- tetragonal Ag1 Hf3 Ru2 in No. 123: r2SCAN meta-GGA field gradient Vzz (Ru) -0.66 ×10²¹ V/m², field gradient's asymmetry (Ru) 0.00, quadrupole coupling size (Ru) 7.30 MHz, highest NQR line (Ru) 2.19 MHz, field gradient Vzz (Ag) 3.33 ×10²¹ V/m², field gradient's asymmetry (Ag) 0.00
- triclinic C22H16N2O14 in No. 2: r2SCAN+rVV10 energy above hull 237 meV/atom, cohesive energy 5.24 eV/atom, density 1.75 g/cm³
- orthorhombic Au1 Ba1 Sr2 in No. 63: r2SCAN+rVV10 electrons per atom (filled shells, Ba 5p) 6.0, band centre from the Fermi level (filled shells, Ba 5p) -14.52 eV, electrons per atom (filled shells, Au 5d) 9.8, band centre from the Fermi level (filled shells, Au 5d) -4.75 eV
- tetragonal Cu1 Ga5 Mg1 in No. 123: r2SCAN meta-GGA elastic constant (C11) 101 GPa, elastic constant (C12) 42.4 GPa, elastic constant (C13) 62.0 GPa, elastic constant (C33) 86.3 GPa, elastic constant (C44) 4.0 GPa, elastic constant (C66) 8.8 GPa
- orthorhombic Al1 Ge1 in No. 44: r2SCAN meta-GGA nearest neighbours (Al–Ge) 2.49 Å
- hexagonal Ca1 Ga2 Pt3 in No. 191: r2SCAN meta-GGA (remark: metallic, and in good metals electrons carry most of the heat) bulk over shear modulus 2.00, longitudinal sound speed 4.57 km/s, transverse sound speed 2.50 km/s, mean sound speed 2.79 km/s, Debye temperature 318 K, minimum lattice thermal conductivity 0.78 W/(m K)
- rhombohedral Ag5 Zn1 in No. 155: r2SCAN meta-GGA interband ε2 (0.5 eV) 40, interband ε2 (0.75 eV) 20, interband ε2 (1 eV) 18, interband ε2 (1.25 eV) 25, interband ε2 (1.5 eV) 15, interband ε2 (2 eV) 4.1
- monoclinic Ca3Al2(SO4)(OH)2F8·2H2O in No. 15: HSE06 hybrid DFT calculated least direct gap 7.82 eV, calculated band gap with spin-orbit coupling 7.81 eV
- triclinic Pd1 Rh1 Y3 in No. 2: r2SCAN meta-GGA nearest neighbours (Y–Rh) 2.84 Å, nearest neighbours (Y–Pd) 2.87 Å
- rhombohedral Fe2 Ga1 Ni2 in No. 166: r2SCAN meta-GGA electrons per atom (filled shells, Ga 4p) 2.9, band centre from the Fermi level (filled shells, Ga 4p) -4.21 eV
- triclinic C24H36F3NO2 in No. 1: r2SCAN+rVV10 field gradient Vzz (N) -11.8 ×10²¹ V/m², field gradient's asymmetry (N) 0.05, quadrupole coupling size (N) 5.85 MHz, highest NQR line (N) 4.46 MHz
- rhombohedral Ca3 Np1 O6 in No. 148, 237Np Mössbauer spectroscopy: r2SCAN meta-GGA mean isomer shift against NpAl2 -63 mm/s
- tetragonal ordered RhGa0.5Al0.5 in No. 123: r2SCAN meta-GGA interband ε2 (3 eV) 12, interband ε2 (5 eV) 5.1
- monoclinic Ag1 Al1 O8 S2 in No. 12: r2SCAN shifted to the HSE06 gap onset of direct absorption at 1 per μm 6.84 eV, calculated onset above band gap 1.26 eV, onset of direct absorption at 10 per μm 8.49 eV, direct absorption at 589 nm 0.00 per μm, efficiency of an ideal solar cell 0.5 μm thick by direct absorption 0.0 %
- monoclinic Ga1 La2 Ni1 O6 in No. 12: r2SCAN+U shifted to the HSE06 gap refractive index at 589 nm (at 61° from c) 2.84, refractive index at 589 nm (along b) 2.89, refractive index at 589 nm (at 27° from a) 3.32
- triclinic Co3 Mn3 O16 Sb2 in No. 1: r2SCAN+U mean Bader charge (Co) 1.59 e, mean Bader charge (Mn) 2.01 e, mean Bader charge (Sb) 3.05 e, mean Bader charge (O) -1.06 e